Simulation summary

Compound & Symmetry & System & Theory & Remark & Result \\
\hline
tetragonal ScRhGa$_{5}$ intermetallic & P4/mmm & substitutional Ni impurity at the Rh site, site fraction 1/4 & r2SCAN+rVV10 & - & substitution energy 0.69 eV \\
trigonal Nb$_{6}$S$_{3}$SeSi$_{3}$Te$_{2}$ & P31m & - & SCAN+rVV10 & - & density of states within about 0.4 eV of the Fermi level 0.372 states/eV per atom \\
LaAgCdP2 & P3m1 & neutral P vacancy (next to 3 Ag, 1 Cd and 3 La), 45-atom cell, from the pure elements & PET-OMat-S+D3(BJ) (machine-learned potential) & - & formation energy 2.08 eV \\
tetragonal Cu$_{2}$GeTe$_{4}$Zn & I$\bar{4}$2m & - & r²SCAN & - & calculated widest gap near the Fermi level 0.253 eV; calculated gap between filled and empty levels 0.000 eV \\
trigonal indium antimonide (InSb) & P3m1 & substitutional Te impurity at the In site, site fraction 1/18 & HISS & - & largest spin moment on one atom 0.244 μB \\
monoclinic Ga$_{4}$O$_{8}$Si (001) & C2/m & film thickness 22.6 Å & HISS & - & calculated smallest direct gap 3.931 eV \\
trigonal ZnIr$_{2}$Sn$_{2}$ intermetallic & P$\bar{3}$m1 & (10$\bar{1}$1) slab, film thickness 12.4 Å & GGA-PBEsol & - & work function 4.64 eV \\
tetragonal scandium nickel phosphide (ScNi$_{2}$P$_{2}$) & I4/mmm & neutral antisite Ni on the Sc sublattice, periodic cell with 25 atoms & r²SCAN & - & mean outward shift of the defect site's first shell of neighbours 0.009 Å; largest shift of a host atom 0.101 Å \\
orthorhombic ordered CoNiGe$_{0.5}$Si$_{1.5}$ (110) & Fmm2 & film thickness 8.8 Å & GGA-PBEsol & - & surface energy 1.37 J/m2 \\
orthorhombic MgPd$_{6}$Zn$_{5}$ intermetallic & Cmmm & (010) slab, film thickness 18.4 Å & GGA-PBEsol & - & density of states within about 0.2 eV of the Fermi level 0.313 states/eV per atom \\
hexagonal Mg$_{15}$Bi intermetallic & P$\bar{6}$m2 & neutral missing Mg atom (site 4 of 5), 32-atom simulation cell, Bi-rich chemical potentials & HSE & doubtful: it includes the strain energy of another functional's geometry & formation energy 0.52 eV \\
monoclinic La$_{2}$AgZn intermetallic & Pm & - & GGA-PBEsol & - & lattice constant a 3.741 Å; lattice constant b 4.678 Å; lattice constant c 6.242 Å; density 7.190 g/cm³; mean distance to the nearest neighbour 2.986 Å; mean distance from La to its 7 nearest neighbours 3.200 Å \\
monoclinic AsIn$_{5}$N$_{2}$Sb$_{2}$ (010) & Cm & film thickness 4.0 Å & r²SCAN & - & calculated smallest direct gap 1.741 eV \\
bct In & - & substitutional Nb impurity, site fraction 1/32 & r²SCAN & doubtful & substitution energy 1.05 eV \\
cubic ScCo intermetallic & Pm$\bar{3}$m & - & PBEsol+SOC & - & magnetic moment 0.05 μB/atom \\
hexagonal Au$_{2}$Zn$_{3}$Sn$_{2}$ intermetallic & P6$_{3}$/mmc & - & MS0 & - & density of states within about 0.4 eV of the Fermi level 0.312 states/eV per atom \\
RhAsS & Pca21 & - & HISS & - & calculated smallest direct gap 2.759 eV \\
BaAg5Zn2 & Immm & (010) surface, 11.4 Å film & r²SCAN & - & mean distance to the nearest neighbour 2.699 Å; distance between the film's outermost nuclei 10.13 Å; shortest distance between two atoms 2.539 Å \\
trigonal Ag$_{3}$In$_{4}$Sn intermetallic & P3m1 & neutral antisite In on the Sn sublattice, 32-atom simulation cell, with respect to the elemental phases & HSE & doubtful: it includes the strain energy of another functional's geometry & formation energy -0.25 eV \\
CaPt2GeSi & P4/nmm & (100) surface, 10.6 Å film & r²SCAN & - & work function 4.14 eV \\
trigonal AgAuIn$_{3}$PdY$_{3}$ & P3 & neutral antisite In on the Y sublattice, periodic cell with 27 atoms & HSE & - & density of states within about 0.4 eV of the Fermi level 0.355 states/eV per atom \\
hexagonal scandium zinc tin silicide (Sc$_{3}$Zn$_{4}$SnSi) & P$\bar{6}$ & - & HSE & - & bulk modulus 89 GPa \\
RhAuIn$_{4}$ intermetallic & - & film with its surfaces parallel to the (101) planes, slab thickness ca. 7 Å, Miller indices {111} referred to the underlying cubic lattice & HISS+SOC & doubtful & work function 4.18 eV \\
monoclinic ordered Sn$_{0.5}$Ge$_{0.5}$Bi$_{2}$Te$_{4}$ & Cm & - & LAK & - & calculated smallest direct gap 0.324 eV \\